Simulation summary

r2SCAN+rVV10 on r2SCAN geometries gives an extra Rh atom in amorphous ZrO2 (charge 0, mean over cells) (remark: not checked against measurements; a learned potential made the glass) a barrier for 10 Å migration out of its deepest site of 2.17 eV.

HSE06 on r2SCAN geometries predicts that an extra Y atom in organosilicate glass (SiCOH) with one methyl group to each Si (charge +1, mean over cells) (remark: not checked against measurements; the glass is a bond-switching model; a saddle is unconfirmed; a lower path may be missing) has a barrier for 10 Å migration out of its deepest site of 4.60 eV.

HSE06 on r2SCAN geometries gives an extra Ni atom in amorphous La2Hf2O7 (charge 0, mean over cells) (remark: not checked against measurements; a learned potential made the glass; an electronic state is unsure) a barrier for 10 Å migration out of its deepest site of 1.61 eV.

PBEsol on r2SCAN geometries predicts that a single interstitial Ga atom in a-TiO2 (q = +3, cell-to-cell mean) (remark: not checked against measurements; a learned potential made the glass; a lower path may be missing) has a barrier for 10 Å migration out of its deepest site of 1.96 eV.

PBEsol on r2SCAN geometries predicts that a single interstitial W atom in a-SiO2 (q = +1, cell-to-cell mean) (remark: the same calculation in r2SCAN missed its lab check; a learned potential made the glass; an electronic state is unsure) has a barrier for 10 Å migration out of its deepest site of 2.40 eV.

r2SCAN+rVV10 on r2SCAN geometries gives a single interstitial Ir atom in a-In2O3 (q = -1, cell-to-cell mean) (remark: not checked against measurements; a learned potential made the glass; charge or spin leaves the guest in some cells; an electronic state is unsure; a lower path may be missing) a barrier for 10 Å migration out of its deepest site of 3.16 eV.

PBEsol on r2SCAN geometries predicts that an extra Ag atom in amorphous Zr2Al2O7 (charge 0, mean over cells) (remark: not checked against measurements; a learned potential made the glass; charge or spin leaves the guest in some cells) has a barrier for 10 Å migration out of its deepest site of 2.25 eV.

DD-PBE0 on r2SCAN geometries gives a single interstitial Ir atom in a-AlN (q = +1, cell-to-cell mean) (remark: not checked against measurements; a learned potential made the glass; a lower path may be missing; an electronic state is unsure) a barrier for 10 Å migration out of its deepest site of 3.68 eV.

HSE06 on r2SCAN geometries gives Fe interstitial in hydrogenated amorphous silicon carbonitride (a-SiCN:H, 39 at.% H) (q = 0, cell-to-cell mean) (remark: not checked against measurements; the glass is a bond-switching model; charge or spin leaves the guest in some cells; an electronic state is unsure) a barrier for 10 Å migration out of its deepest site of 2.63 eV.

HSE06 on r2SCAN geometries predicts that an extra Ag atom in hydrogenated amorphous carbon (a-C:H) with 36% H (charge +1, mean over cells) (remark: not checked against measurements; the glass is a bond-switching model) has a barrier for 10 Å migration out of its deepest site of 1.35 eV.

DD-PBE0 on r2SCAN geometries gives an extra Ni atom in amorphous Zr2Al2O7 (charge +2, mean over cells) (remark: not checked against measurements; a learned potential made the glass) a barrier for 10 Å migration out of its deepest site of 2.71 eV.

r2SCAN+rVV10 on r2SCAN geometries gives a single interstitial Rh atom in a-Zn2SiO4 (q = +1, cell-to-cell mean) (remark: not checked against measurements; a learned potential made the glass; a lower path may be missing) a barrier for 10 Å migration out of its deepest site of 2.55 eV.

HSE06 on r2SCAN geometries predicts that an extra Sc atom in methyl-doped organosilicate glass (SiCOH) at one CH3 to three Si (q = +1, cell-to-cell mean) (remark: not checked against measurements; the glass is a bond-switching model; a saddle is unconfirmed; an electronic state is unsure) has a barrier for 10 Å migration out of its deepest site of 2.88 eV.

PBEsol on r2SCAN geometries predicts that an extra Co atom in amorphous TeO2 (charge 0, mean over cells) (remark: not checked against measurements; a learned potential made the glass; charge or spin leaves the guest in some cells) has a barrier for 10 Å migration out of its deepest site of 2.05 eV.

HSE06 on r2SCAN geometries predicts that one excess Rh atom in organosilicate low-k dielectric (SiCOH) with 1/4 of bridges as CH2 (q = 0, cell-to-cell mean) (remark: not checked against measurements; the glass is a bond-switching model) has a barrier for 10 Å migration out of its deepest site of 1.11 eV.

r2SCAN predicts that a single interstitial Na atom in a-GeS2 (q = +1, cell-to-cell mean) (remark: not checked against measurements; a learned potential made the glass; the guest binds to a flaw of the glass in some cells) has a barrier for 10 Å migration out of its deepest site of 0.39 eV.

PBEsol on r2SCAN geometries predicts that a single interstitial Co atom in a-HfSiO4 (q = 0, cell-to-cell mean) (remark: not checked against measurements; a learned potential made the glass; charge or spin leaves the guest in some cells; an electronic state is unsure) has a barrier for 10 Å migration out of its deepest site of 1.44 eV.

DD-PBE0 on r2SCAN geometries gives a single interstitial Rh atom in a-Al2SiO5 (q = +1, cell-to-cell mean) (remark: not checked against measurements; a learned potential made the glass; an electronic state is unsure) a barrier for 10 Å migration out of its deepest site of 1.57 eV.

r2SCAN gives an additional Sc atom in F-doped silica glass (SiOF) with 7% F (q = +1, cell-to-cell mean) (remark: not checked against measurements; the glass is a bond-switching model; a lower path may be missing; an electronic state is unsure) a barrier for 10 Å migration out of its deepest site of 2.73 eV.

r2SCAN predicts that an extra Ag atom in amorphous Al2O3 (charge +1, mean over cells) (remark: not checked against measurements; a learned potential made the glass; a lower path may be missing; the glass settles at the lowest site, which raises the barrier) has a barrier for 10 Å migration out of its deepest site of 2.51 eV.

r2SCAN+rVV10 on r2SCAN geometries gives a single interstitial Sb atom in a-SiBCN:H with 8% H (q = 0, cell-to-cell mean) (remark: not checked against measurements; the glass is a bond-switching model; charge or spin leaves the guest in some cells; the guest binds to a flaw of the glass in some cells; may be too low, as a lower state was found) a barrier for 10 Å migration out of its deepest site of 2.56 eV.

r2SCAN gives one excess Pt atom in organosilicate low-k dielectric (SiCOH) with 1/4 of bridges as CH2 (q = 0, cell-to-cell mean) (remark: not checked against measurements; the glass is a bond-switching model; a lower path may be missing) a barrier for 10 Å migration out of its deepest site of 2.19 eV.

r2SCAN predicts that an interstitial Y atom in amorphous SiOC with 9% C and no H (q = +1, cell-to-cell mean) (remark: not checked against measurements; the glass is a bond-switching model; charge or spin leaves the guest in some cells; an electronic state is unsure; a lower path may be missing) has a barrier for 10 Å migration out of its deepest site of 3.49 eV.

DD-PBE0 on r2SCAN geometries predicts that one excess Ta atom in organosilicate low-k dielectric (SiCOH) with 1/4 of bridges as CH2 (q = 0, cell-to-cell mean) (remark: not checked against measurements; the glass is a bond-switching model; a lower path may be missing) has a barrier for 10 Å migration out of its deepest site of 3.68 eV.

r2SCAN predicts that interstitial Ni in a-C:H (36 at.% H) (q = 0, cell-to-cell mean) (remark: not checked against measurements; the glass is a bond-switching model; an electronic state is unsure; a lower path may be missing) has a barrier for 10 Å migration out of its deepest site of 2.57 eV.

PBEsol on r2SCAN geometries gives a single interstitial Mo atom in a-Al2SiO5 (q = +2, cell-to-cell mean) (remark: not checked against measurements; a learned potential made the glass; a lower path may be missing) a barrier for 10 Å migration out of its deepest site of 2.34 eV.

r2SCAN+rVV10 on r2SCAN geometries gives an extra Li atom in amorphous GeS2 (charge +1, mean over cells) (remark: not checked against measurements; a learned potential made the glass; the guest binds to a flaw of the glass in some cells) a barrier for 10 Å migration out of its deepest site of 0.37 eV.

r2SCAN+rVV10 on r2SCAN geometries gives a single Ni impurity in porous organosilicate glass (SiCOH) with methyl groups numbering two-thirds of the Si atoms (q = 0, cell-to-cell mean) (remark: not checked against measurements; the glass is a bond-switching model; a saddle is unconfirmed) a barrier for 10 Å migration out of its deepest site of 1.50 eV.

HSE06 on r2SCAN geometries predicts that amorphous SiO2 with one OH group to six Si, containing one interstitial Ga atom (q = +1, cell-to-cell mean) (remark: not checked against measurements; the glass is a bond-switching model; a lower path may be missing) has a barrier for 10 Å migration out of its deepest site of 1.14 eV.

r2SCAN predicts that a single interstitial Co atom in a-SrTiO3 (q = +2, cell-to-cell mean) (remark: not checked against measurements; a learned potential made the glass) has a barrier for 10 Å migration out of its deepest site of 2.08 eV.

r2SCAN gives an extra Ti atom in organosilicate glass (SiCOH) with CH2 as a quarter of its bridges (charge 0, mean over cells) (remark: not checked against measurements; the glass is a bond-switching model; charge or spin leaves the guest in some cells; a lower path may be missing) a barrier for 10 Å migration out of its deepest site of 2.54 eV.

DD-PBE0 on r2SCAN geometries predicts that In interstitial in hydrogenated amorphous silicon carbonitride (a-SiCN:H, 21 at.% H) (q = +1, cell-to-cell mean) (remark: not checked against measurements; the glass is a bond-switching model; the guest binds to a flaw of the glass in some cells; the glass settles at the lowest site, which raises the barrier; a lower path may be missing) has a barrier for 10 Å migration out of its deepest site of 3.04 eV.